Formula  Theory  Magnetic moment per atom [Bohr magnetons per atom]  experimental value
body-centered cubic Ni  MS2  0.6  Ni (bcc, Im-3m): saturation moment per atom 0.52 μB (film under 3.5 nm thick on GaAs(001))